Calculations on Zn substituting for Ga at the As core of the Lomer edge dislocation in gallium monoarsenide (GaAs) (space group F-43m) (Burgers vector 1/2⟨110⟩, line along ⟨110⟩, glide plane (001), core structure: 5/7 ring, one defect per 16.0 Å of line) with r2SCAN (remark: the crystal between the cell's cores is strongly sheared) yield a shortest interatomic distance from Zn in the bulk crystal (charge state -1) of 2.43 Å and a Löwdin partial charge of Zn in the bulk for the -1 charge state of 1.26 e.